Calculated properties

crystal	space group	system	theory	energy released upon reaction with solid Ni [eV per Ni atom]	first-step mass gain due to Ni uptake [%]	energy given off on taking up solid Pd [eV per Pd atom]	first-step mass gain due to Pd uptake [%]	energy given off on taking up solid Rh [eV per Rh atom]	first-step mass gain due to Rh uptake [%]
orthorhombic Sr$_{2}$PtGe	Amm2, no. 38	species: Ag Cu Ir Ni Pd Rh Zn	r2SCAN+rVV10	0.07	8.8	0.88	19.2	0.73	23.2